Relaxed structures from a DFT study of an N vacancy near the interface of Si2N2O on Si(001)

They can include metastable forms and reference structures, such as a clean host or a free molecule. Learned potentials proposed many of the starting structures, and made any amorphous part.

A periodic cell (H8N49O25Si161, charge -1), relaxed in r2SCAN:
243
Lattice="11.5491 0 0 0 11.5491 0 -0.0578 0.2343 28.0609" pbc="T T T"
O 7.36 7.531 0.074
N 11.356 0.222 0.15
N 3.532 3.355 0.369
Si 9.53 3.919 0.725
Si 6.57 11.525 0.706
Si 5.873 7.712 0.784
Si 1.412 7.832 0.836
Si 1.4 0.358 0.887
Si 5.128 3.73 0.928
Si 9.732 0.106 0.972
Si 10.512 7.832 0.961
Si 2.105 4.046 1.147
Si 1.917 9.836 2.038
Si 5.841 1.849 2.132
Si 5.577 5.777 2.134
Si 9.645 5.897 2.059
Si 5.973 9.673 2.099
Si 9.779 9.684 2.242
Si 9.548 2.069 2.252
Si 1.943 6.032 2.321
Si 1.687 2.109 2.413
Si 7.645 5.849 3.41
Si 3.909 9.775 3.382
Si 3.819 1.933 3.492
Si 7.651 2.009 3.606
Si 11.495 5.806 3.574
Si 7.802 9.627 3.563
Si 0.107 9.762 3.614
Si 11.375 2.058 3.747
Si 3.833 5.957 3.667
Si 3.829 0.059 4.89
Si 3.834 3.909 4.861
Si 7.673 3.972 4.885
Si 7.687 7.715 4.907
Si -0.008 7.78 4.914
Si 3.869 7.909 4.915
Si 7.702 11.589 4.912
Si 11.513 0.087 5.015
Si 11.48 3.976 5.039
Si 5.743 3.951 6.247
Si 1.923 0.077 6.302
Si 5.757 0.062 6.258
Si 9.577 0.052 6.34
Si 1.927 3.912 6.272
Si 9.54 3.963 6.335
Si 1.925 7.792 6.275
Si 5.77 7.806 6.298
Si 9.607 7.757 6.294
Si 5.75 2.013 7.605
Si 1.929 5.838 7.625
Si 5.729 5.849 7.647
Si 1.909 2.006 7.651
Si 9.566 2.008 7.664
Si 9.579 5.859 7.702
Si 1.888 9.7 7.662
Si 5.752 9.722 7.667
Si 9.567 9.677 7.689
Si 3.834 2.019 8.994
Si 7.637 1.999 9.019
Si 11.513 2.002 9
Si -0.003 5.809 9.002
Si 3.812 5.822 9.026
Si 7.64 5.845 9.046
Si 3.817 9.707 9.027
Si 11.517 9.684 9.03
Si 7.643 9.709 9.06
Si 3.815 0.118 10.368
Si 7.633 0.098 10.414
Si 11.508 0.087 10.369
Si 3.798 3.899 10.418
Si 7.644 3.898 10.411
Si 11.521 3.896 10.408
Si -0.02 7.726 10.354
Si 3.802 7.754 10.355
Si 7.611 7.771 10.397
Si 1.89 0.147 11.729
Si 9.584 7.721 11.674
Si 1.896 7.752 11.727
Si 9.585 11.618 11.733
Si 5.696 0.107 11.785
Si 1.873 3.885 11.82
Si 5.717 3.892 11.787
Si 9.583 3.856 11.772
Si 5.678 7.741 11.759
Si 9.586 9.644 13.003
Si 1.878 9.739 12.989
Si 1.892 5.849 13.134
Si 5.69 5.81 13.142
Si 9.517 5.821 13.06
Si 5.616 9.686 13.068
Si 9.631 1.927 13.187
Si 5.722 2.012 13.222
Si 1.872 1.977 13.261
Si 7.61 9.553 14.255
Si -0.017 9.776 14.33
Si 11.438 5.897 14.374
Si 7.705 1.911 14.535
Si 7.621 5.762 14.485
Si 3.681 9.738 14.461
Si 3.802 5.81 14.563
Si 11.494 1.93 14.694
Si 3.809 2.002 14.654
Si 11.444 7.893 15.643
Si 7.504 7.737 15.75
Si 7.609 11.371 15.663
Si 11.478 4.063 15.811
Si 3.645 7.804 15.81
Si 7.763 3.86 15.904
Si 11.476 11.404 16.038
Si 3.773 11.572 15.974
Si 3.774 3.944 16.084
Si 9.486 8.169 16.885
Si 5.78 10.721 16.981
Si 1.671 7.554 17.123
Si 5.558 8.195 17.096
Si 9.361 11.107 17.184
Si 5.854 3.624 17.251
Si 1.718 4.406 17.292
Si 9.684 4.367 17.301
Si 1.887 11.363 17.488
N 1.574 5.995 17.97
N 9.092 9.557 18.018
O 9.275 0.97 18.054
N 6.055 2.177 18.305
H 10.007 3.299 18.266
Si 9.738 6.529 18.448
O 5.297 7.257 18.452
N 2.715 10.203 18.536
O 1.377 3.437 18.55
N 6.304 4.679 18.611
Si 6.046 0.494 18.853
N 1.535 0.719 18.888
Si 1.735 8.935 19.012
N 8.266 7.144 19.125
Si 5.468 5.942 19.411
Si 8.829 1.456 19.525
Si 6.628 3.263 19.526
Si 8.329 8.849 19.464
Si 1.674 2.229 19.579
Si 1.109 6.37 19.624
N 11.029 6.936 19.596
O 0.335 9.455 19.762
N 4.815 11.226 19.804
Si 3.083 11.626 19.776
N 7.463 0.494 19.93
N 3.339 1.983 19.949
N 4.077 5.086 19.949
H 7.895 6.668 19.942
N 8.228 3.025 19.998
O 6.862 9.387 19.964
N 2.25 7.708 20.162
O 10.112 1.215 20.488
Si 4.086 3.338 20.634
Si 10.958 8.376 20.584
N 1.329 5.274 20.849
O 6.245 6.425 20.818
N 9.366 8.883 20.849
Si 5.558 10.011 20.805
O 5.694 3.118 20.86
N 0.794 2.53 21.078
Si 3.013 5.461 21.219
N 4.758 8.581 21.435
Si 7.499 0.333 21.64
Si 10.822 2.106 21.65
Si 8.401 3.267 21.718
Si 3.079 8.099 21.672
O 10.003 3.523 21.86
Si 1.375 3.91 21.88
N 3.093 3.873 21.891
Si 2.501 10.958 22.024
Si 5.941 7.436 22.08
O 0.01 8.127 22.074
N 6.087 11.073 22.095
H 7.626 4.419 22.155
N 8.761 10.989 22.333
Si 8.775 9.301 22.406
N 8.037 1.769 22.535
N 3.088 6.592 22.491
N 2.453 9.334 22.643
O 1.138 11.575 22.648
N 7.269 8.425 22.665
O 3.646 11.544 23.006
Si 5.189 0.255 23.316
N 10.762 1.431 23.258
H 6.07 2.493 23.327
Si 9.164 0.717 23.422
N 5.205 1.976 23.4
N 0.863 4.303 23.517
N 5.419 6.391 23.458
Si 11.152 8.042 23.641
H 6.946 8.716 23.591
Si 0.86 1.084 23.847
N 9.815 9.13 23.85
O 7.976 6.045 23.868
N 10.556 6.493 23.934
N 2.244 2.131 23.971
Si 3.808 5.977 23.966
Si 3.925 2.597 24.29
Si 2.217 9.38 24.349
N 3.56 4.311 24.439
Si 11.364 5.135 24.49
Si 6.552 5.957 24.607
Si 1.958 3.671 24.683
N 0.984 8.177 24.668
Si 9.238 5.934 24.824
H 1.725 10.658 24.756
N 5.534 11.339 24.918
N 8.568 11.552 24.909
N 9.922 4.358 25.049
O 6.585 4.463 25.236
Si 9.274 10.018 25.232
H 5.245 10.418 25.224
O 0.618 0.699 25.423
N 3.252 6.76 25.415
O 3.515 9.289 25.425
Si 1.558 7.039 25.833
O 6.461 7.106 25.768
N 4.159 2.087 25.978
N 0.654 5.631 25.957
O 8.142 9.167 26.05
Si 5.454 0.993 26.113
N 6.905 1.958 26.166
N 9.83 1.727 26.328
N 1.668 3.294 26.347
O 8.936 6.665 26.25
O 10.473 10.468 26.253
Si 8.291 0.966 26.364
Si 11.023 0.463 26.513
Si 9.805 3.422 26.462
Si 3.591 8.054 26.51
Si 6.918 3.623 26.608
Si 7.731 7.706 26.581
Si 2.974 2.463 27.146
Si 0.822 4.466 27.275
N 2.029 7.851 27.299
N 8.411 3.88 27.377
O 5.437 11.72 27.532
O 5.825 4.235 27.591
O 4.748 8.207 27.612
H 10.021 8.216 27.622
N 10.831 3.963 27.721
O 2.423 1.047 27.788
N 8.165 0.284 28.01

A periodic cell (H8N49O25Si161, charge +1), relaxed in HSE06:
243
Lattice="11.5491 0 0 0 11.5491 0 -0.0578 0.2343 28.0609" pbc="T T T"
N 11.325 0.224 0.147
O 7.331 7.476 0.101
N 3.499 3.321 0.366
Si 9.483 3.892 0.715
Si 6.532 11.481 0.653
Si 1.381 0.317 0.882
Si 5.099 3.684 0.932
Si 5.875 7.624 0.877
Si 1.342 7.741 0.919
Si 9.702 0.093 0.972
Si 10.461 7.79 1.013
Si 2.075 4.005 1.15
Si 1.886 9.791 2.035
Si 5.81 1.794 2.109
Si 9.611 5.849 2.088
Si 5.955 9.646 2.093
Si 9.528 2.049 2.248
Si 5.58 5.699 2.193
Si 9.752 9.673 2.252
Si 1.668 2.065 2.41
Si 1.914 5.963 2.375
Si 3.89 9.752 3.374
Si 3.804 1.905 3.486
Si 7.637 5.803 3.454
Si 7.624 1.978 3.589
Si 11.464 5.761 3.603
Si 7.78 9.616 3.568
Si 0.087 9.74 3.617
Si 11.358 2.033 3.744
Si 3.822 5.92 3.697
Si 3.832 3.87 4.87
Si 7.668 3.927 4.9
Si 7.679 7.7 4.912
Si 11.528 7.757 4.916
Si 3.864 7.893 4.915
Si 3.825 11.585 4.888
Si 7.697 11.575 4.913
Si 11.511 0.067 5.015
Si 11.474 3.936 5.055
Si 1.924 0.067 6.299
Si 5.756 0.057 6.259
Si 1.929 3.888 6.274
Si 5.742 3.93 6.253
Si 9.539 3.929 6.342
Si 9.601 7.746 6.298
Si 1.921 7.782 6.271
Si 5.767 7.8 6.301
Si 9.577 11.591 6.338
Si 5.763 2.005 7.615
Si 1.941 5.824 7.612
Si 5.737 5.839 7.64
Si 1.924 1.993 7.656
Si 9.582 1.99 7.671
Si 9.586 5.837 7.692
Si 1.899 9.695 7.658
Si 5.764 9.721 7.668
Si 9.578 9.672 7.688
Si -0.017 2 9
Si 3.849 2.022 8.998
Si 7.66 2.005 9.022
Si 0.013 5.8 8.983
Si 3.824 5.817 9.016
Si 7.652 5.834 9.034
Si -0.018 9.69 9.024
Si 3.831 9.715 9.023
Si 7.661 9.72 9.06
Si 0.01 7.721 10.325
Si 3.828 7.755 10.335
Si -0.013 0.093 10.367
Si 3.842 0.127 10.37
Si 7.666 0.118 10.415
Si 0 3.9 10.401
Si 3.822 3.905 10.42
Si 7.669 3.903 10.422
Si 7.65 7.766 10.368
Si 9.623 7.729 11.645
Si 9.623 0.108 11.735
Si 1.918 0.168 11.725
Si 5.722 7.73 11.714
Si 1.921 7.762 11.699
Si 5.732 0.132 11.778
Si 1.9 3.902 11.819
Si 5.738 3.886 11.797
Si 9.623 3.898 11.772
Si 1.913 9.749 12.959
Si 5.697 9.682 12.993
Si 9.639 9.657 12.956
Si 5.756 5.822 13.12
Si 1.929 5.876 13.12
Si 9.59 5.863 13.073
Si 9.669 1.985 13.186
Si 1.896 2 13.265
Si 5.73 2.015 13.261
Si 7.675 9.544 14.2
Si 0.014 9.837 14.294
Si 11.51 6.001 14.408
Si 3.775 9.707 14.351
Si 7.745 1.95 14.533
Si 3.859 5.81 14.511
Si 7.686 5.779 14.474
Si -0.019 2.05 14.702
Si 3.796 1.994 14.71
Si 7.672 11.37 15.585
Si 3.792 7.813 15.729
Si 7.612 7.756 15.729
Si 0.002 8.013 15.687
Si 7.832 3.898 15.916
Si 0.017 4.198 15.87
Si 3.807 11.454 15.925
Si 11.445 11.507 15.962
Si 3.821 4.011 16.083
Si 9.567 8.236 16.904
Si 5.864 10.683 16.885
Si 1.882 7.867 17.104
Si 5.671 8.171 17.061
Si 5.903 3.667 17.233
Si 9.365 11.126 17.17
Si 9.752 4.434 17.336
Si 1.826 4.64 17.34
Si 1.838 11.107 17.281
O 9.239 0.994 18.028
N 1.94 9.464 18.036
N 1.723 6.309 18.053
N 9.128 9.598 18.057
N 6.067 2.189 18.281
H 10.059 3.369 18.314
O 5.341 7.258 18.431
O 1.544 3.473 18.492
Si 9.801 6.611 18.462
N 6.306 4.68 18.638
Si 6.159 0.488 18.714
N 1.924 0.604 18.704
N 8.298 7.165 19.111
Si 5.513 5.973 19.427
Si 8.818 1.437 19.515
Si 1.725 2.203 19.463
Si 6.639 3.254 19.52
Si 8.337 8.858 19.473
N 11.069 7.145 19.618
N 4.84 11.161 19.572
Si 3.368 0.382 19.674
Si 1.133 6.587 19.684
Si 1.686 9.465 19.719
N 7.446 0.484 19.913
H 7.941 6.681 19.928
O 6.843 9.382 19.923
N 3.38 2.045 20.01
N 8.237 3.002 19.99
N 4.115 5.141 20.022
O 0.166 9.758 20.154
O 10.105 1.135 20.449
N 2.141 7.952 20.375
Si 4.124 3.433 20.69
Si 10.886 8.457 20.741
Si 5.536 9.971 20.724
O 2.623 10.66 20.689
N 1.329 5.339 20.784
O 6.287 6.463 20.829
N 0.787 2.499 20.934
O 5.711 3.128 20.867
N 9.266 8.838 20.938
Si 2.987 5.479 21.251
N 4.737 8.569 21.414
Si 7.407 0.345 21.631
Si 10.837 2.023 21.589
Si 8.422 3.245 21.706
O 10.036 3.439 21.826
Si 1.313 3.915 21.787
Si 3.103 8.123 21.842
N 3.029 3.886 21.873
N 5.918 11.127 21.973
H 7.708 4.436 22.142
Si 5.918 7.428 22.106
O -0.009 8.181 22.2
Si 2.748 10.887 22.439
N 8.62 10.969 22.353
N 7.997 1.763 22.518
N 3.047 6.582 22.533
Si 8.676 9.291 22.476
N 7.166 8.466 22.726
O 1.34 11.558 22.773
N 2.671 9.292 23.008
H 5.855 2.324 23.139
Si 4.861 0.199 23.156
N 10.767 1.303 23.174
N 4.932 1.919 23.248
Si 9.103 0.686 23.413
N 0.781 4.253 23.425
N 5.378 6.381 23.463
H 6.783 8.814 23.605
Si 11.085 8.067 23.751
Si 0.83 1.092 23.881
O 7.934 6.052 23.872
N 9.733 9.136 23.899
N 2.172 2.157 23.978
Si 3.776 5.977 24.003
N 10.512 6.5 23.962
Si 3.824 2.614 24.308
N 3.478 4.327 24.442
Si 11.292 5.09 24.409
Si 6.517 5.959 24.622
Si 1.861 3.726 24.707
Si 2.181 9.339 24.657
Si 9.188 5.931 24.84
N 0.881 8.194 24.83
N 5.217 11.33 24.776
H 1.751 10.685 24.904
N 8.494 11.546 24.909
N 9.859 4.346 25.013
H 5.054 10.398 25.135
O 6.53 4.463 25.234
Si 9.194 10.024 25.28
O 0.561 0.673 25.422
N 3.211 6.805 25.404
N 0.726 5.467 25.821
O 6.421 7.108 25.773
O 3.397 9.306 25.791
Si 1.515 6.956 25.864
Si 5.39 0.955 26.034
N 4.127 2.091 25.96
N 6.844 1.928 26.096
O 8.079 9.164 26.098
N 9.791 1.724 26.287
O 8.89 6.66 26.257
O 10.405 10.479 26.268
Si 8.247 0.973 26.364
N 1.626 3.21 26.353
Si 9.751 3.417 26.438
Si 10.972 0.464 26.526
Si 6.859 3.591 26.589
Si 7.683 7.692 26.611
Si 3.521 7.938 26.68
Si 2.944 2.422 27.156
Si 0.793 4.392 27.267
N 8.358 3.838 27.356
N 1.958 7.627 27.395
O 5.463 11.633 27.415
O 5.783 4.193 27.589
N 10.771 3.987 27.679
H 10.004 8.161 27.659
O 2.419 0.996 27.788
O 4.688 8.008 27.75
N 8.138 0.294 27.995

A periodic cell (H8N49O25Si161, net moment 1 μB), relaxed in HSE06:
243
Lattice="11.5491 0 0 0 11.5491 0 -0.0578 0.2343 28.0609" pbc="T T T"
O 7.326 7.525 0.071
N 11.346 0.222 0.155
N 3.524 3.326 0.364
Si 9.538 3.926 0.74
Si 6.568 11.535 0.724
Si 5.853 7.697 0.804
Si 1.391 0.341 0.89
Si 5.11 3.71 0.948
Si 1.387 7.8 0.857
Si 9.726 0.11 0.975
Si 10.494 7.824 0.989
Si 2.102 4.026 1.137
Si 1.904 9.818 2.039
Si 9.637 5.891 2.085
Si 5.966 9.67 2.104
Si 5.841 1.843 2.157
Si 5.566 5.763 2.152
Si 9.552 2.07 2.257
Si 1.933 6.007 2.33
Si 9.771 9.689 2.251
Si 1.687 2.094 2.411
Si 7.636 5.843 3.424
Si 3.901 9.772 3.382
Si 3.815 1.928 3.498
Si 7.656 2.012 3.616
Si 11.491 5.796 3.587
Si 7.795 9.626 3.568
Si 0.102 9.754 3.618
Si 11.378 2.052 3.75
Si 3.823 5.952 3.678
Si 3.827 0.053 4.893
Si 3.833 3.902 4.864
Si 7.675 3.971 4.895
Si 7.684 7.714 4.912
Si -0.01 7.773 4.919
Si 3.864 7.91 4.917
Si 7.704 11.588 4.913
Si 11.518 0.081 5.015
Si 11.484 3.966 5.044
Si 5.743 3.95 6.248
Si 1.925 0.075 6.303
Si 5.758 0.064 6.256
Si 1.93 3.908 6.273
Si 9.546 3.958 6.335
Si 1.923 7.792 6.278
Si 5.768 7.807 6.299
Si 9.605 7.752 6.298
Si 9.581 11.598 6.336
Si 5.755 2.015 7.603
Si 1.933 5.834 7.621
Si 5.731 5.849 7.644
Si 1.916 2.005 7.651
Si 9.575 2.004 7.657
Si 9.584 5.851 7.701
Si 1.892 9.702 7.664
Si 5.757 9.726 7.665
Si 9.573 9.677 7.687
Si 3.841 2.023 8.99
Si 7.65 2.003 9.007
Si 11.52 2.002 8.994
Si 0.004 5.804 8.996
Si 3.816 5.82 9.021
Si 7.643 5.837 9.04
Si 3.823 9.714 9.024
Si 11.521 9.688 9.027
Si 7.651 9.717 9.056
Si -0.01 7.724 10.339
Si 3.812 7.756 10.341
Si 3.824 0.126 10.365
Si 7.647 0.114 10.406
Si 11.517 0.093 10.364
Si -0.019 3.893 10.403
Si 3.806 3.899 10.417
Si 7.649 3.892 10.41
Si 7.632 7.769 10.375
Si 1.898 0.156 11.723
Si 5.701 7.727 11.723
Si 9.599 7.73 11.66
Si 1.904 7.755 11.708
Si 9.598 11.645 11.728
Si 5.712 0.121 11.772
Si 1.882 3.884 11.815
Si 5.722 3.866 11.789
Si 9.593 3.875 11.766
Si 1.887 9.741 12.967
Si 5.662 9.68 13.005
Si 9.609 9.661 12.976
Si 5.733 5.8 13.107
Si 9.545 5.839 13.058
Si 1.906 5.855 13.113
Si 9.633 1.96 13.185
Si 1.87 1.98 13.265
Si 5.702 1.995 13.257
Si 7.635 9.549 14.217
Si -0.008 9.829 14.312
Si 11.467 5.953 14.375
Si 3.739 9.696 14.373
Si 7.709 1.925 14.537
Si 3.84 5.768 14.497
Si 7.649 5.762 14.475
Si 3.77 1.956 14.71
Si 11.493 2.009 14.694
Si 11.486 7.957 15.638
Si 7.616 11.361 15.625
Si 7.561 7.746 15.726
Si 3.763 7.764 15.703
Si 11.511 4.15 15.838
Si 7.78 3.873 15.913
Si 3.764 11.437 15.964
Si 11.441 11.492 16
Si 3.785 3.965 16.071
Si 9.521 8.215 16.89
Si 5.803 10.674 16.941
Si 1.819 7.768 17.018
Si 5.621 8.162 17.064
Si 5.855 3.628 17.243
Si 9.341 11.115 17.172
Si 9.703 4.41 17.313
Si 1.767 4.539 17.305
Si 1.823 11.065 17.366
N 1.865 9.347 17.898
O 9.222 0.98 18.03
N 1.656 6.208 17.979
N 9.1 9.58 18.04
N 6.026 2.164 18.296
H 10.018 3.347 18.287
O 1.477 3.347 18.43
Si 9.76 6.585 18.44
O 5.314 7.244 18.426
N 6.276 4.662 18.623
Si 6.048 0.469 18.792
N 1.86 0.445 18.884
N 8.27 7.157 19.106
Si 5.479 5.953 19.415
Si 8.787 1.435 19.509
Si 1.718 2.129 19.472
Si 6.604 3.242 19.523
Si 8.317 8.852 19.474
Si 1.111 6.5 19.625
N 11.046 7.078 19.572
Si 1.755 9.358 19.603
N 4.772 11.121 19.702
N 7.414 0.481 19.917
H 7.906 6.672 19.919
Si 3.251 0.272 20.033
N 3.372 2.036 19.96
N 8.207 3.002 19.977
N 4.076 5.128 19.984
O 6.837 9.385 19.957
O 0.23 9.657 20.098
N 2.18 7.804 20.253
O 10.079 1.153 20.448
Si 4.087 3.418 20.65
Si 10.897 8.406 20.685
N 1.308 5.289 20.765
O 6.257 6.442 20.815
Si 5.542 9.974 20.809
N 0.783 2.484 20.945
O 5.678 3.133 20.866
N 9.289 8.846 20.903
Si 2.966 5.479 21.229
N 4.739 8.563 21.452
Si 7.451 0.338 21.631
Si 10.822 2.046 21.584
Si 8.416 3.253 21.689
Si 3.071 8.109 21.745
O 10.027 3.474 21.785
Si 1.319 3.894 21.791
N 3.034 3.885 21.869
H 7.683 4.429 22.132
Si 5.921 7.416 22.098
O -0.036 8.072 22.139
N 5.997 11.116 22.056
Si 2.558 10.966 22.164
N 8.682 10.977 22.349
N 8.023 1.766 22.507
N 3.054 6.585 22.51
Si 8.713 9.293 22.452
N 7.204 8.442 22.703
N 2.463 9.335 22.727
O 1.155 11.579 22.658
N 10.749 1.398 23.201
O 3.637 11.494 23.243
H 6.012 2.514 23.299
Si 5.197 0.257 23.379
Si 9.14 0.713 23.409
N 5.165 1.976 23.398
N 0.804 4.273 23.445
N 5.395 6.369 23.455
H 6.849 8.75 23.608
Si 11.107 8.036 23.701
Si 0.832 1.094 23.844
N 2.205 2.145 23.949
O 7.954 6.037 23.873
N 9.777 9.137 23.872
Si 3.788 5.965 23.978
N 10.518 6.488 23.973
Si 3.878 2.584 24.3
N 3.517 4.306 24.423
Si 2.171 9.377 24.433
Si 11.326 5.106 24.45
Si 6.534 5.975 24.619
Si 1.908 3.689 24.66
N 0.943 8.166 24.714
Si 9.203 5.92 24.849
H 1.629 10.646 24.8
N 8.575 11.579 24.915
N 9.893 4.346 25.048
N 5.622 11.342 24.958
O 6.566 4.501 25.281
Si 9.254 10.039 25.254
H 5.265 10.446 25.267
O 0.578 0.709 25.407
N 3.243 6.777 25.405
O 3.453 9.311 25.515
O 6.441 7.159 25.738
Si 1.547 7.001 25.831
N 0.698 5.552 25.882
N 4.139 2.065 25.966
Si 5.467 1.014 26.134
O 8.135 9.185 26.075
N 6.905 1.986 26.173
N 9.822 1.74 26.344
N 1.656 3.255 26.329
O 8.892 6.663 26.26
O 10.459 10.48 26.263
Si 8.285 0.986 26.379
Si 11.007 0.472 26.523
Si 9.793 3.43 26.477
Si 3.554 8.037 26.549
Si 6.917 3.644 26.636
Si 7.705 7.724 26.585
Si 2.956 2.437 27.143
Si 0.828 4.433 27.256
N 1.998 7.776 27.32
N 8.411 3.893 27.398
O 5.824 4.228 27.627
O 4.71 8.172 27.646
H 10.006 8.19 27.647
O 5.429 11.761 27.556
N 10.826 3.989 27.715
O 2.406 1.025 27.785
N 8.156 0.299 28.016

A periodic cell (H8N49O25Si161, net moment 1 μB), relaxed in HSE06:
243
Lattice="11.5491 0 0 0 11.5491 0 -0.0578 0.2343 28.0609" pbc="T T T"
O 7.332 7.525 0.08
N 11.348 0.24 0.162
N 3.533 3.355 0.383
Si 6.568 0.009 0.74
Si 9.548 3.931 0.76
Si 5.859 7.709 0.808
Si 1.396 0.37 0.888
Si 1.408 7.828 0.864
Si 9.729 0.12 0.983
Si 5.121 3.732 0.964
Si 10.513 7.828 0.985
Si 2.112 4.046 1.166
Si 1.915 9.841 2.039
Si 9.654 5.9 2.091
Si 5.972 9.68 2.105
Si 5.85 1.859 2.17
Si 5.577 5.778 2.163
Si 9.78 9.69 2.245
Si 9.557 2.073 2.27
Si 1.949 6.031 2.341
Si 1.698 2.105 2.423
Si 7.65 5.845 3.426
Si 3.909 9.773 3.382
Si 3.825 1.928 3.505
Si 7.665 2.012 3.628
Si 11.506 5.8 3.59
Si 7.805 9.621 3.563
Si 0.111 9.756 3.613
Si 3.836 5.957 3.689
Si 11.388 2.049 3.756
Si 3.836 0.047 4.891
Si 3.844 3.901 4.866
Si 7.688 3.972 4.897
Si 7.696 7.712 4.912
Si 0.003 7.775 4.918
Si 3.875 7.912 4.922
Si 7.713 11.579 4.911
Si 11.528 0.075 5.014
Si 11.5 3.966 5.042
Si 5.755 3.941 6.245
Si 5.767 11.595 6.249
Si 1.936 0.06 6.299
Si 1.943 3.897 6.272
Si 9.561 3.948 6.329
Si 9.618 7.744 6.295
Si 1.935 7.783 6.279
Si 5.78 7.798 6.299
Si 9.592 11.582 6.329
Si 1.928 1.988 7.642
Si 5.762 1.995 7.586
Si 9.589 1.988 7.642
Si 1.946 5.822 7.619
Si 5.743 5.836 7.641
Si 9.599 5.837 7.694
Si 1.904 9.689 7.662
Si 5.768 9.713 7.664
Si 9.585 9.664 7.683
Si -0.018 1.977 8.979
Si 3.853 1.997 8.978
Si 7.658 1.971 8.979
Si 0.016 5.781 8.99
Si 3.83 5.8 9.019
Si 7.659 5.811 9.029
Si -0.017 9.668 9.022
Si 3.835 9.693 9.021
Si 7.663 9.696 9.049
Si 0.003 7.7 10.329
Si 3.825 7.734 10.34
Si 3.837 0.103 10.358
Si 7.662 0.094 10.392
Si 7.654 3.848 10.378
Si -0.009 3.862 10.388
Si 3.819 3.868 10.403
Si 7.65 7.742 10.359
Si -0.021 11.621 10.355
Si 9.613 7.702 11.648
Si 1.909 0.125 11.713
Si 9.589 3.813 11.727
Si 1.913 7.724 11.701
Si 5.726 7.69 11.707
Si 9.609 11.617 11.717
Si 1.895 3.842 11.796
Si 5.739 3.822 11.769
Si 5.73 11.644 11.758
Si 9.52 5.775 12.992
Si 5.707 9.648 12.976
Si 9.631 9.637 12.966
Si 1.896 9.711 12.958
Si 1.909 5.808 13.09
Si 5.745 5.753 13.08
Si 9.65 1.923 13.183
Si 1.88 1.943 13.257
Si 5.719 1.961 13.253
Si 7.666 9.534 14.219
Si 11.429 5.85 14.291
Si 3.781 9.631 14.316
Si 0.007 9.8 14.315
Si 7.657 5.732 14.449
Si 7.727 1.895 14.535
Si 3.853 5.699 14.462
Si 3.779 1.914 14.702
Si 11.514 1.959 14.7
Si 11.416 7.843 15.509
Si 3.77 7.7 15.644
Si 7.677 11.341 15.643
Si 7.565 7.715 15.705
Si 11.512 4.108 15.832
Si 7.798 3.855 15.895
Si 3.86 11.359 15.908
Si 11.511 11.458 16.04
Si 3.779 3.921 16.072
Si 1.746 7.606 16.834
Si 9.521 8.182 16.873
Si 5.616 8.126 17.026
Si 5.865 10.631 16.953
Si 5.871 3.599 17.209
Si 1.963 10.799 17.249
Si 9.396 11.106 17.212
Si 9.705 4.394 17.314
Si 1.758 4.567 17.309
N 1.654 9.109 17.656
N 1.651 6.215 17.945
N 9.11 9.553 18.035
O 9.276 0.96 18.095
N 6.047 2.127 18.251
H 9.993 3.328 18.297
Si 9.767 6.577 18.442
O 5.322 7.219 18.392
O 1.435 3.598 18.581
N 6.265 4.629 18.603
Si 6.094 0.45 18.802
N 2.163 11.047 19
N 8.273 7.14 19.114
Si 1.573 9.437 19.327
Si 5.471 5.93 19.378
Si 6.549 3.204 19.505
Si 8.319 8.839 19.476
Si 8.804 1.468 19.551
Si 1.407 2.309 19.571
Si 1.15 6.606 19.592
N 11.054 7.097 19.56
N 4.852 11.212 19.779
N 7.451 0.483 19.94
N 3.116 1.977 19.86
N 4.046 5.107 19.897
H 7.915 6.654 19.928
N 8.141 3.015 20.021
O 6.847 9.395 19.957
O 0.134 9.68 20.034
Si 3.274 0.243 20.053
N 2.177 8.017 20.175
O 10.076 1.291 20.534
Si 3.947 3.368 20.529
Si 10.879 8.414 20.683
O 5.518 3.006 20.76
N 1.347 5.458 20.796
O 6.201 6.44 20.799
Si 5.579 10.013 20.836
N 9.27 8.831 20.917
N 0.652 2.721 21.094
Si 3.025 5.509 21.195
N 4.746 8.612 21.438
Si 7.466 0.343 21.655
Si 10.722 2.216 21.709
Si 8.28 3.275 21.737
Si 3.065 8.189 21.695
N 3.007 3.907 21.817
O 9.859 3.6 21.924
Si 1.293 4.088 21.853
H 7.415 4.374 22.147
Si 5.907 7.44 22.079
O -0.032 8.119 22.139
N 6.029 11.115 22.115
Si 2.581 11.028 22.226
N 3.115 6.647 22.446
N 8.718 10.998 22.358
Si 8.712 9.31 22.46
N 7.989 1.768 22.551
N 7.2 8.458 22.694
N 2.468 9.383 22.73
O 1.167 11.662 22.676
N 10.723 1.478 23.272
H 6.024 2.547 23.316
O 3.651 11.547 23.31
Si 5.224 0.283 23.419
Si 9.131 0.732 23.443
N 5.184 2.001 23.413
N 0.851 4.426 23.513
N 5.408 6.405 23.452
H 6.832 8.757 23.597
Si 11.107 8.073 23.705
Si 0.826 1.163 23.867
O 7.958 6.041 23.861
N 9.77 9.158 23.885
N 2.204 2.211 23.962
Si 3.798 6.019 23.954
N 10.516 6.532 23.999
Si 3.893 2.62 24.298
N 3.551 4.352 24.392
Si 2.181 9.409 24.436
Si 11.34 5.186 24.538
Si 6.54 6.003 24.618
Si 1.946 3.751 24.669
N 0.947 8.206 24.716
H 1.636 10.678 24.806
Si 9.198 5.938 24.85
N 8.564 11.591 24.937
N 5.637 11.372 25.001
N 9.914 4.381 25.08
O 6.579 4.536 25.299
Si 9.256 10.057 25.269
H 5.258 10.485 25.307
O 0.596 0.755 25.429
N 3.232 6.812 25.389
O 3.473 9.342 25.507
O 6.445 7.198 25.726
Si 1.545 7.06 25.856
N 4.143 2.112 25.971
N 0.65 5.652 25.986
O 8.15 9.205 26.107
Si 5.466 1.056 26.159
N 6.91 2.017 26.191
N 1.682 3.349 26.335
O 8.875 6.67 26.264
O 10.475 10.505 26.258
Si 8.282 1.005 26.396
N 9.82 1.757 26.352
Si 11.012 0.498 26.53
Si 9.804 3.448 26.496
Si 3.573 8.068 26.54
Si 7.705 7.742 26.593
Si 6.929 3.675 26.652
Si 2.961 2.49 27.148
Si 0.828 4.483 27.297
N 2.026 7.834 27.327
N 8.422 3.913 27.417
O 5.415 0.264 27.586
O 5.832 4.254 27.641
O 4.732 8.185 27.635
H 10.026 8.18 27.641
N 10.841 3.976 27.744
O 2.391 1.078 27.774
N 8.155 0.315 28.029
